Computed values

bare (110)-oriented tantalum surface, F atom (bonded to 3 Ta of the surface; one of 3 alike) of reacted ClF3 (split into Cl (on Ta) and 3 × F (on Ta)), adsorbed at an areal density of 0.81/nm² by PBEsol ΔSCF on r2SCAN+rVV10 geometries (remark: its lab check passed, but had no case like this; other products may be lower) -> F 1s binding energy (referenced to the Fermi level, calibrated to one measured line) 685.53 eV
clean TiN(100), F atom (bonded to Ti of the surface; one of 3 alike) of reacted SF4 (split into FS (on Ti) and 3 × F (on Ti)), adsorbed at an areal density of 0.86/nm² by r2SCAN ΔSCF on r2SCAN+rVV10 geometries (remark: its lab check passed, but had no case like this; other products may be lower) -> F 1s binding energy (referenced to the Fermi level, calibrated to one measured line) 683.88 eV
clean amorphous HfO2 surface, F atom (bonded to Hf of the surface) of reacted HF (split into F (on Hf) and H (on O)), adsorbed at an areal density of 0.84/nm² by HSE06 ΔSCF on r2SCAN+rVV10 geometries (remark: its lab check passed, but had no case like this; one small patch, and a learned potential made the glass; other products may be lower) -> F 1s binding energy (referenced to the vacuum level of the adsorbate-free surface, calibrated to one measured line) 689.58 eV